Crystal & Symmetry & Theory & Cohesive energy [eV/atom] \\
\hline
AsBi₃P₂ & Cm & AFQMC & 2.860 \\